Simulation summary

r2SCAN+rVV10 gives single Zr atom on free-standing monolayer 1H-MoSe₂ with one Se of the top layer substituted by O (at its deepest site) (remark: a lower state that displaces an atom of the sheet isn't counted) a vertical displacement from the sheet midplane, upward positive of 2.04 Å, a Bader charge on the Zr atom of 1.71 e, a Hirshfeld-partitioned spin magnetization on Zr of 0.00 Bohr magnetons, a net magnetic moment (spin) of 0.0 Bohr magnetons, a closest Zr–O distance of 1.90 Å and a closest Zr–Se distance of 2.61 Å. GGA-PBEsol predicts that diffusion of interstitial nickel in rock-salt magnesium oxide (path: the lowest for long-range travel, charge +2) (remark: a rival form or path lies close; the supercell may bias an open shell's anisotropy; not checked against measurements) has a strain derivative of the migration barrier for biaxial strain in the (001) plane (tensile positive), minimum over orientations of -268 meV/%, a highest slope of migration energy vs. tensile biaxial strain in the (001) plane among hop orientations of 126 meV/%, a smallest signed change in migration barrier per unit tensile strain over all orientations, uniaxial stress along [110] of -139 meV/% and a maximum strain derivative of the migration barrier over orientations, uniaxial stress along [110] (tensile strain positive) of 59 meV/%. GGA-PBEsol predicts that the band of the twist of CH2 bonded to C and O (mixed with the rock of CH3 bonded to C; 3 modes per cell) at the reacting site after the step O-H* + Hf(OEt)4 → O-Hf(OEt)3* + EtOH on α-cristobalite SiO2(101) with 4.9 single silanols per nm² (1.6 nm² cell) (remark: not checked against measurements; the product may have lower forms; rough, from few k-points) has a per-cell infrared absorption intensity summed over x and y in the surface plane of 9.2 km/mol. ωB97M-V/SMD//B3LYP-D4 with 12 explicit outer waters predicts that [Rh(C₆H₅N₃)(H₂O)₅]³⁺(aq) (octahedral, singlet, ligand bound by 1 ring N, protonated at ring N; ligand, in any protonation state: benzotriazole) has a net IAO charge on the outer-sphere waters of 0.88 e. HSE06 on HSE06+D3(BJ) geometries predicts that an added F atom (bonded to 1 Hf at 1.91 Å; 1.5 Å into the amorphous HfO2 from the interface) at an O dangling bond (backed by one Hf) with F in place of the O (charge 0; 1.5 Å into the amorphous HfO2 from the interface) in a stack of amorphous HfO2 on monolayer WS2 (remark: one small model of the interface) has a ground-state F partial charge from intrinsic atomic orbitals of -0.50 e. r²SCAN gives indium-doped wurtzite ZnO (8.33% of the cation sites) with 4.17% compensating cation vacancies (stress-free, one quasi-random Zn42In4O48 cell, lowest unconstrained path found for polarization reversal in 48 formula units) (remark: not checked against measurements) a switching barrier Eb of 42.1 meV per formula unit. optB88-vdW//rev-vdW-DF2 gives Al(C₂H₅)₂_ads + CuI_ads → Al(C₂H₅)₂I_ads + Cu_ads on mixed Al/Cu-terminated η2-CuAl(001) (b < c < a) (remark: the same calculation in rev-vdW-DF2 missed its lab check) an Ea relative to separately adsorbed reactants of 0.71 eV. LAK on r2SCAN geometries predicts that an O atom (bonded to 3 Ga; 3.91 Å from the defect) at interstitial H (charge -1; as a hydroxyl; nearest metals Ga at 2.4 Å, Ga at 2.6 Å, Ga at 3.0 Å, Ga at 3.4 Å and Ga at 3.4 Å) in glassy Ga₂O₃ (remark: such values missed their lab check; a learned potential made the glass; metals trap two of the electrons; includes a lasting rearrangement of the glass) has a NQCC C_Q for ¹⁷O of 4.97 MHz. r2SCAN on HSE06 geometries gives a nearest-neighbor W_Hf–Ba_Hf pair in monoclinic hafnium oxide (charge +1, spin 1/2, about C1 symmetry, nucleus: Hf with 7 O at 1.97 to 2.62 Å, 2.25 Å from the atom with the most spin) (remark: a lower, rearranged state exists) a spin density integrated over the atom's Voronoi cell of -0.013 electrons. r2SCAN+rVV10//rev-vdW-DF2 gives the reaction H2* + I* → HI* + H* on Sc/Si-terminated ScSi(010) (axes c < a < b) (remark: not checked against measurements) a reaction energy with each species adsorbed separately of 2.01 eV. HSE06 on r2SCAN geometries predicts that an O atom (bonded to 3 In and 1 Ga; 3.28 Å from the defect) at an O vacancy (charge +2; the missing O was bonded to 3 In and 1 Ga; nearest metals In at 2.1 Å, In at 2.2 Å, In at 2.6 Å, Ga at 2.6 Å and In at 3.6 Å) in amorphous In-Ga oxide (In:Ga = 3:1) (remark: such values missed their lab check; a learned potential made the glass) has a NQCC C_Q for ¹⁷O of 2.44 MHz. HSE gives Ge_Pb in orthorhombic PbZrO₃ (lead zirconate) (Pbam) (on the 4g site with 4 O neighbours at a mean 2.50 Å) (remark: a charge may not be stable) a lowest stable defect charge state of -2 e.